DFT results

At the DFT-HSE06 level, the (111) surface of PbZrF6 in Cmme (terminated by half a plane of F, with F, half a plane of F and Pb beneath, from the bulk band edges) shows a conduction band minimum below the vacuum level of 2.98 eV. At the r²SCAN+U level, the (010) surface of VO2 in Pca21 (ending in O over V, O and O, from the bulk band edges) shows a conduction band minimum below the vacuum level of 5.90 eV. According to DFT-HSE06, the (010) surface of Ta2O5 in Pmmn (O-terminated, with TaO beneath, from the bulk band edges) has a conduction band minimum below the vacuum level of 4.09 eV. In the lab, Ta2O5 (phase not stated) shows an electron affinity of 3.3 eV. At the DFT-r2SCAN level, the (100) surface of Cs2RbBiF6 in Fm-3m (RbBiF4-terminated, with F beneath, from the bulk band edges) shows a conduction band minimum below the vacuum level of -0.86 eV. At the DFT-HSE06 level, the (011) surface of Ba3As14 in P21/c (ending in As over half a plane of As, Ba, As, As and 2 As, from the bulk band edges) shows a conduction band minimum below the vacuum level of 3.31 eV. At the DFT-r2SCAN level, the (311) surface of half-Heusler TaCoSn (terminated by half a plane of Sn, with Ta beneath, from the bulk band edges) shows a conduction band minimum below the vacuum level of 3.78 eV. According to DFT-r2SCAN, the (110) surface of TlFe2Se2 in Cmcm (Se-terminated, with Tl beneath, from the bulk band edges) has a conduction band minimum below the vacuum level of 3.78 eV. At the DFT-HSE06 level, the (110) surface of In7GaO12 in C2/c (InO2-terminated, with Ga2O2 beneath, from the bulk band edges) shows a conduction band minimum below the vacuum level of 4.69 eV. At the DFT-HSE06 level, the (10-10) surface of Mg4CdS5 in P3m1 (ending in Mg5S5 over Mg3Cd2S5, from the bulk band edges) shows a conduction band minimum below the vacuum level of 3.43 eV. At the DFT-HSE06 level, the (001) surface of Mg3ZnO4 in P4/mmm (ending in ZnO over MgO, from the bulk band edges) shows a conduction band minimum below the vacuum level of 1.42 eV. At the r²SCAN+rVV10 level, the (10-1) surface of Er(OH)2Cl in P21/m (terminated by Cl (out of OCl), with Er, O (out of OCl) and H beneath, from the bulk band edges) (remark: 4f levels left out) shows a conduction band minimum below the vacuum level of 3.64 eV. At the DFT-r2SCAN level, the (100) surface of K4SrU3O12 in Im-3m (K4O2-terminated, with O beneath, from the bulk band edges) shows a conduction band minimum below the vacuum level of 1.93 eV.